Calculations on CuTl2PbN6O12 (Fmmm) with DFT (PBEsol) (remark: doubtful: the average over energy may be far from the value at the Fermi level itself, and can even change the other way) yield a spin polarization near EF of -41.56 %.

Calculations on MnAl6Si2(10-10) surface (P-62m) (thickness t = 5.9 Å) with DFT (PBEsol) (remark: doubtful) yield a spin polarization near EF of 2.85 %.

Calculations on manganese at the titanium position in ordered Hf0.5Ti0.5Ir2Zn (P4/mmm) (1/4 substitution) with r2SCAN meta-GGA yield a spin polarization near EF of 39.20 %, a net spin magnetization integrated over the cell of 3.679 Bohr magnetons and a largest local magnetic moment (spin contribution) of 3.729 Bohr magnetons.

With rVV10, we obtain for manganese at the tantalum position (site 1 of 2) in 6R-tantalum disulfide (R3m) (1/8 substitution) (remark: doubtful) a spin polarization near EF of -11.06 % and a net spin magnetization integrated over the cell of 2.15 Bohr magnetons.